Crystal & Space group & Case & Theory & Remark & Energy of the first plasmon for the polarisation of highest conductivity or averaged over polarisations [eV] \\
\hline
Mg2Hg2Al & P3 & wavelength: 350, thickness: 10 & PBEsol, for the best-conducting or the mean polarisation & - & 10.56 \\
PtZn4Tl6S4 & P3m1 & - & r²SCAN, for the best-conducting or the mean polarisation & above a zero of ε1 at 3.44 eV that is too damped to count & 11.84 \\
orthorhombic YPtAl & Pnma & - & r²SCAN, for the best-conducting or the mean polarisation & - & 15.09 \\
hexagonal BaZn2 & P6/mmm & - & r²SCAN, for the best-conducting or the mean polarisation & above a zero of ε1 at 4.95 eV that is too damped to count & 9.48 \\